First-principles data

- NaOH·2H₂O (space group P1̄): r2SCAN+rVV10 total magnetic moment per atom 0.00 μB/atom
- CaAu₃ (space group Pm3̄m): PBE total magnetic moment per atom 0.00 μB/atom
- CuZnMnO₄ (space group Imma): r2SCAN+U density 5.72 g cm⁻³
- RaCaMo2O8 (space group P-3m1): HSE06 computed VBM–CBM gap 6.04 eV